DFT results

| compound | system | method | shortest Ir–Ir bond [angstrom] | Ir-Ir bond length (max) [angstrom] | substrate–adsorbate bond distance d(Ir–N) [angstrom] |
|---|---|---|---|---|---|
| Ir(111) with a quarter monolayer of O adsorbed at fcc hollows in a (2×2) pattern | surface Ir atom (bonded to 9 Ir, and to N of the adsorbate; 1.2 Å below the adsorbate-free surface's top heavy atom) beside adsorbed atomic N, adsorbed at an areal density of 0.98/nm² | r²SCAN+rVV10 | 2.70 | 2.79 | 1.92 |